H2 O6 Se2 Sr1 (space group P$\bar{1}$); HSE06; calculated minimum direct band gap 5.87 eV; calculated band gap with SOC 5.79 eV